Calculated properties

1. the gas-phase reaction GaH2(iPr) → GaH3 + propene: r2SCAN-D4//PBE0-D3(BJ) (remark: not checked against measurements) reaction enthalpy at 298 K 95.4 kJ/mol
2. the gas-phase ligand exchange Pt(acac)2 + AlH3 → PtH(acac) + AlH2(acac), acac: acetylacetonate: ωB97M-V//ωB97X-D3(BJ) (remark: not checked against measurements) reaction enthalpy at 298 K -101.6 kJ/mol, Gibbs energy of reaction at 100 °C and 1 bar -127.6 kJ/mol, Gibbs energy of reaction at 200 °C and 1 bar -134.8 kJ/mol, Gibbs energy of reaction at 300 °C and 1 bar -142.0 kJ/mol, Gibbs energy of reaction at 400 °C and 1 bar -149.3 kJ/mol
3. gas-phase reaction SiH3OCH(CH3)2 → CH3C(CH3)O + SiH4: RPBE//PBE0-D3(BJ) (remark: not checked against measurements) reaction enthalpy at 298 K 84.0 kJ/mol
4. reaction Ga(CH3)3(g) + SiHCl3(g) → Ga(SiCl3)(CH3)2(g) + CH4(g): PBE0-D3(BJ)//ωB97X-D3(BJ) (remark: not checked against measurements) reaction enthalpy at 298 K -46.3 kJ/mol
5. gas-phase reaction Te(OiPr)2 → Te(OH)(OiPr) + propene: PBE0-D3(BJ) (remark: not checked against measurements) reaction enthalpy at 298 K 77.6 kJ/mol, reaction entropy at 298 K and 1 bar 191 J/(mol K)
6. the gas-phase abstraction SiCl(CH3)3 + SiH3 → Si(CH3)3 + SiH3Cl: r2SCAN-D4//ωB97X-D3(BJ) reaction enthalpy at 298 K 39.1 kJ/mol
7. gas-phase addition reaction of MoO2Cl2 with CH4 giving Mo(CH3O)(OH)Cl2: ωB97M-V//ωB97X-D3(BJ) (remark: not checked against measurements) reaction enthalpy at 298 K 87.7 kJ/mol, Gibbs energy of reaction at 100 °C and 1 bar 125.8 kJ/mol, Gibbs energy of reaction at 200 °C and 1 bar 136.9 kJ/mol, Gibbs energy of reaction at 300 °C and 1 bar 147.9 kJ/mol, Gibbs energy of reaction at 400 °C and 1 bar 158.8 kJ/mol
8. the gas-phase oxidative addition Rh(C2H4)Cp + CH3CH2I → Rh(C2H4)(C2H5)CpI: ωB97M-V//ωB97X-D3(BJ) (remark: this method missed its lab check on transition metals' reaction enthalpies) reaction enthalpy at 298 K -145.8 kJ/mol, Gibbs energy of reaction at 100 °C and 1 bar -76.7 kJ/mol, Gibbs energy of reaction at 200 °C and 1 bar -57.9 kJ/mol, Gibbs energy of reaction at 300 °C and 1 bar -39.3 kJ/mol, Gibbs energy of reaction at 400 °C and 1 bar -20.9 kJ/mol
9. reaction of TaI5 with N2H4 to form Ta(NH2NH)I4 and HI in the gas phase: CCSD(T)//ωB97X-D3(BJ) (remark: the same calculation in ωB97M-V missed its lab check on transition metals' reaction enthalpies) reaction enthalpy at 298 K -35.3 kJ/mol
10. gas-phase oxidative addition of H2 to CuI to form CuH2I: CCSD(T)//ωB97X-D3(BJ) (remark: the same calculation in ωB97M-V missed its lab check on transition metals' reaction enthalpies; a large T1 diagnostic; a species has a lower, rearranged form; the path may end in a higher isomer of the product; a species is a high-lying triplet, not what would really form) reaction enthalpy at 298 K 266.8 kJ/mol
11. gas-phase reaction Ir(hfac)(chd) + NH3 → Ir(NH2)(chd) + Hhfac, chd: 1,3-cyclohexadiene, hfac: hexafluoroacetylacetonato: ωB97M-V//PBE0-D3(BJ) (remark: not checked against measurements) reaction enthalpy at 298 K 124.3 kJ/mol, Gibbs energy of reaction at 298 K and 1 bar 110 kJ/mol, Gibbs energy of reaction at 500 K and 1 bar 98 kJ/mol, Gibbs energy of reaction at 700 K and 1 bar 85 kJ/mol
12. gas-phase ligand exchange between MoBr4 and BH3 to form MoHBr3 and BH2Br: CCSD(T)//ωB97X-D3(BJ) (remark: not checked against measurements) reaction enthalpy at 298 K 27.5 kJ/mol